[r2SCAN meta-GGA] amorphous Ga2O3, Ga atom (bonded to 4 O; 3.94 Å from the defect) at an O vacancy (charge +2; the missing O was bonded to 3 Ga; nearest metals Ga at 2.2 Å, Ga at 2.3 Å, Ga at 2.7 Å, Ga at 3.3 Å and Ga at 3.8 Å) (remark: not checked against measurements; a learned potential made the glass; without the cell's charged background, about 0.2 eV higher per unit of positive charge; with the core hole its sign may differ): initial-state Ga 1s core-level shift (CLS) from the mean Ga binding energy in the defect-free film = 0.26 eV, initial-state Ga 1s core-level binding energy shift relative to the same atom in the defect-free structure = 0.07 eV
[r2SCAN meta-GGA] amorphous InGaZnO4, Ga atom (bonded to 5 O; 3.56 Å from the defect) at interstitial H (charge -1; as H on metal; nearest metals Zn at 1.6 Å, Zn at 1.7 Å, In at 3.2 Å, In at 3.2 Å and Ga at 3.3 Å) (remark: not checked against measurements; a learned potential made the glass; usually not the lowest form at this charge; without the cell's charged background, about 0.2 eV higher per unit of positive charge; with the core hole its sign may differ): initial-state Ga 1s core-level shift (CLS) from the mean Ga binding energy in the defect-free film = -0.09 eV, initial-state Ga 1s core-level binding energy shift relative to the same atom in the defect-free structure = -0.13 eV